Calculated properties

DFT (PBEsol) gives a CuInP2S6-type monolayer of CuGaP2Se6 in its polar form (the polar form is taken with its dipole pointing up, in an applied vertical field D/ε0, positive upward, atoms held fixed) (remark: not checked against measurements) an αzz/ε_0 (out-of-plane electronic polarizability per area, from the slope of potential step vs. field) of 5.51 angstrom.